Simulation summary

- α-CaZn2(PO4)2, temperature: 50, grain: 3: r2SCAN LTC in the direction of easiest heat flow at 50 K from the phonon Boltzmann equation at the r2SCAN level 37.70 W/(m·K), directionally averaged lattice thermal conductivity κl at 50 K for a monoisotopic composition (Peierls–Boltzmann equation, r2SCAN) 31.93 W/(m·K), fractional four-phonon contribution to the inverse lifetime of heat-carrying phonons at 50 K from Boltzmann transport theory at the r2SCAN level 4.8 %, r2SCAN BTE mean free path Λ50 at 50% thermal conductivity accumulation at 50 K 797.1 nm, lattice thermal conductivity along the a axis at 50 K from the Boltzmann transport equation with r2SCAN 37.06 W/(m·K), b-axis κl at T = 50 K obtained by solving the BTE with the r²SCAN functional 26.89 W/(m·K)